DFT results

When a zinc-for-silicon substitution in U4Re7Si6 (#229) (1 in 12) is calculated with r²SCAN, the DOS near E_F (about ±0.4 eV) is 0.826 states/eV per atom.

We ran vdW-DF3-opt1 on Ca2CdAsBi (#36) and found that its theoretical energy band gap is 0.24 eV.

We ran r²SCAN on a neutral tantalum monovacancy (next to 1 Al, 6 Ta and 7 W) in Ta6W5Al (#12) (24-atom cell, from the pure elements) and found that its formation enthalpy is 4.87 eV.

When MgPbSnSe3(11-20) surface (#156) (6.2 Å film) is calculated with LDA, the theoretical energy band gap is 0.46 eV.

When the (11-20) surface of SrPb2Te3 (P-3m1) (9.2 Å film) is calculated with HSE, the surface formation energy is 0.33 J/m2.

When the (010) surface of InAlBP3 (Imm2) (7.4 Å film) is calculated with HSEsol, the electron affinity χ is 4.73 eV.

We ran r²SCAN on CeTi2O6(11-20) surface (#162) (10.1 Å film) and found that its ionization energy is 7.35 eV.

We ran TM on Ta2NbP3 (R32) and found that its DOS near E_F (about ±0.2 eV) is 0.156 states/eV per atom.

We ran LDA on SrPbCu4O6 (#12) (remark: doubtful: the cell and its end members may not have kept one structure) and found that its SrCu2O3–PbCu2O3 mixing energy (Cmmm endmembers as reference) is -3.898 meV/atom.

We ran LDA on an aluminum-for-silicon substitution in BaSiSe3 (#12) (1 in 8) (remark: doubtful: it includes the strain energy of another functional's geometry) and found that its substitutional energy is -0.06 eV.

When a gallium-for-indium substitution (11-fold site) in Au7In6Sn2 (#146) (1 in 12) is calculated with r²SCAN, the DOS near E_F (about ±0.4 eV) is 0.373 states/eV per atom.

We ran r²SCAN on VPt5Ni6(001) surface (#71) (5.6 Å film) (remark: doubtful) and found that its net magnetic moment μ is 0.32 μB per atom.

We ran MACE-MPA-0 (machine-learned potential) on the (100) surface of ScZrTiAl (P4/nmm) (10.4 Å film) and found that its surface formation energy is 1.45 J/m2.

We ran GGA-PBEsol on a gallium-for-aluminum substitution (site 1 of 5) in Sr2AuAl7 (#99) (1 in 28) and found that its DOS near E_F (about ±0.4 eV) is 0.298 states/eV per atom.

When LaNi2BiAs(100) surface (#129) (6.6 Å film) is calculated with HSE, the theoretical energy band gap is 0.00 eV.

We ran GAM on Ta substituting for W (10-fold site) in WAl4 (Cm) (1 in 6) (remark: doubtful: it includes the strain energy of another functional's geometry) and found that its substitutional energy is -0.29 eV.